We ran r2SCAN+rVV10 on ScPd2Sb (space group No. 225) and found that its mass per unit volume is 9.01 g/cm^3, its energy above the convex hull of competing phases is 89 meV/atom, its cohesive energy (E_coh) is 4.84 eV/atom and its N(E_F) is 0.32 per eV per atom.